Computed values

When a free-standing (112) nanofilm (thickness 1.81 nm) of niobium arsenide (NbAs) (I41md) (thickness: 16 atomic layers, surfaces: nonequivalent, top termination: Nb) is calculated with PBEsol on rescaled r2SCAN geometries (remark: this method missed its lab check on elements' work functions), the work function (mean of the top and bottom faces) is 4.17 eV.